{"formula": "rhombohedral HgS2Ta", "sg": "R-3m", "case": "crystal structure from r2SCAN", "xc": "HSE06 + Boltzmann transport with a constant mean free path", "remark": "the same calculation in r2SCAN missed its lab check; without dispersion, so weakly bound layers or chains may lie too far apart; the lattice has imaginary phonons at 295 K in one or more functionals; so anisotropic that a polycrystal's value can lie far from the mean", "ordinary low-field Hall coefficient RH for B ∥ a at 295 K (negative for electrons) [×10⁻¹⁰ m³/C]": -1.66, "normal Hall coefficient at 295 K in a weak magnetic field parallel to c (negative for n-type conduction) [×10⁻¹⁰ m³/C]": -3.68, "direction-averaged ordinary low-field Hall coefficient RH at 295 K (negative for electrons) [×10⁻¹⁰ m³/C]": -2.33}
{"formula": "A15 Mo3Sn", "sg": "Pm-3n", "xc": "r²SCAN + Boltzmann transport with electron-phonon scattering", "remark": "this method missed its lab check on Hall coefficients for a constant mean free path", "ordinary RH at 295 K (low-field limit, negative if electron-like) [×10⁻¹⁰ m³/C]": 0.883, "phonon-limited Hall mobility μH at 295 K [cm2/V·s]": 5.0}
{"formula": "orthorhombic B2RuY", "sg": "Pnma", "case": "r2SCAN-optimized geometry with lattice parameters b < a < c", "xc": "r²SCAN + SOC + Boltzmann transport with a constant relaxation time", "remark": "the same calculation in r2SCAN missed its lab check on Hall coefficients for a constant mean free path", "ordinary low-field Hall coefficient RH for B ∥ a at 295 K (negative for electrons) [×10⁻¹⁰ m³/C]": 7.82, "normal Hall coefficient at 295 K (low field along b, negative for n-type conduction) [×10⁻¹⁰ m³/C]": 8.47, "normal Hall coefficient at 295 K in a weak magnetic field parallel to c (negative for n-type conduction) [×10⁻¹⁰ m³/C]": 4.97, "direction-averaged ordinary low-field Hall coefficient RH at 295 K (negative for electrons) [×10⁻¹⁰ m³/C]": 7.08}
{"formula": "B2 ScIr", "sg": "Pm-3m", "case": "r2SCAN structure", "xc": "HSE06 + Boltzmann transport with a constant mean free path", "remark": "the same calculation in r2SCAN missed its lab check", "ordinary RH at 295 K (low-field limit, negative if electron-like) [×10⁻¹⁰ m³/C]": -3.69}
{"formula": "Na2In", "sg": "C2221", "case": "r2SCAN structure, axes a < c < b", "xc": "r²SCAN + Boltzmann transport with a constant mean free path", "remark": "this method missed its lab check; its Fermi surface is small, so slight doping could change this greatly", "ordinary low-field Hall coefficient RH for B ∥ a at 295 K (negative for electrons) [×10⁻¹⁰ m³/C]": -87.1, "normal Hall coefficient at 295 K (low field along b, negative for n-type conduction) [×10⁻¹⁰ m³/C]": -213, "normal Hall coefficient at 295 K in a weak magnetic field parallel to c (negative for n-type conduction) [×10⁻¹⁰ m³/C]": -351, "direction-averaged ordinary low-field Hall coefficient RH at 295 K (negative for electrons) [×10⁻¹⁰ m³/C]": -217}
{"formula": "orthorhombic PdSr2", "sg": "Pnma", "case": "r2SCAN-optimized geometry with lattice parameters b < a < c", "xc": "r²SCAN + SOC + Boltzmann transport with a constant mean free path", "remark": "the same calculation in r2SCAN missed its lab check", "ordinary low-field Hall coefficient RH for B ∥ a at 295 K (negative for electrons) [×10⁻¹⁰ m³/C]": -3.40, "normal Hall coefficient at 295 K (low field along b, negative for n-type conduction) [×10⁻¹⁰ m³/C]": -4.93, "normal Hall coefficient at 295 K in a weak magnetic field parallel to c (negative for n-type conduction) [×10⁻¹⁰ m³/C]": -21.3, "direction-averaged ordinary low-field Hall coefficient RH at 295 K (negative for electrons) [×10⁻¹⁰ m³/C]": -9.88}
{"formula": "tetragonal Ag4Lu", "sg": "I4/m", "case": "crystal structure from r2SCAN", "xc": "r²SCAN + Boltzmann transport with a constant mean free path", "remark": "this method missed its lab check; a component's sign depends on the scattering that is assumed", "ordinary low-field Hall coefficient RH for B ∥ a at 295 K (negative for electrons) [×10⁻¹⁰ m³/C]": 3.15, "normal Hall coefficient at 295 K in a weak magnetic field parallel to c (negative for n-type conduction) [×10⁻¹⁰ m³/C]": 0.163, "direction-averaged ordinary low-field Hall coefficient RH at 295 K (negative for electrons) [×10⁻¹⁰ m³/C]": 2.15}
{"formula": "orthorhombic Cu4Lu3Si4", "sg": "Immm", "case": "r2SCAN-optimized geometry with lattice parameters a < b < c", "xc": "r²SCAN + SOC + Boltzmann transport with a constant mean free path", "remark": "the same calculation in r2SCAN missed its lab check; a component's sign depends on the scattering that is assumed; so anisotropic that a polycrystal's value can lie far from the mean", "ordinary low-field Hall coefficient RH for B ∥ a at 295 K (negative for electrons) [×10⁻¹⁰ m³/C]": 6.60, "normal Hall coefficient at 295 K (low field along b, negative for n-type conduction) [×10⁻¹⁰ m³/C]": 3.35, "normal Hall coefficient at 295 K in a weak magnetic field parallel to c (negative for n-type conduction) [×10⁻¹⁰ m³/C]": 11.9, "direction-averaged ordinary low-field Hall coefficient RH at 295 K (negative for electrons) [×10⁻¹⁰ m³/C]": 7.30}